Within r2SCAN+rVV10, Sr2InSbTe5 in Cmc21 is found to have a 5s orbital population per Te atom (occupied states) of 1.8, an occupied Te 5s band center relative to the valence band maximum of -10.75 eV, a 5p orbital population per Te atom (occupied states) of 4.7 and an occupied Te 5p band center relative to the valence band maximum of -2.16 eV.
Within r2SCAN+rVV10, C8H7IO in Cc is found to have a 5p orbital population per I atom (occupied states) of 4.9 and an occupied I 5p band center relative to the valence band maximum of -1.27 eV.
Within DFT-r2SCAN, AuSb(PO4)2 in C2/m is found to have a 5d orbital population per Au atom (occupied states) of 9.6, an occupied Au 5d band center relative to the valence band maximum of -0.79 eV, a 5s orbital population per Sb atom (occupied states) of 0.7, an occupied Sb 5s band center relative to the valence band maximum of -12.00 eV, a 5p orbital population per Sb atom (occupied states) of 1.1 and an occupied Sb 5p band center relative to the valence band maximum of -8.60 eV.
Within DFT-r2SCAN, the Ce-Mn-Al compound CeMn2Al10 in Cmcm is found to have a 5d orbital population per Ce atom (occupied states) of 2.6, a cerium 5d band centre (filled states only, Fermi level at zero) of -2.68 eV, a 4f orbital population per Ce atom (occupied states) of 1.1, a cerium 4f band centre (filled states only, Fermi level at zero) of -0.44 eV, a 3d orbital population per Mn atom (occupied states) of 6.0 and a manganese 3d band centre (filled states only, Fermi level at zero) of -2.15 eV.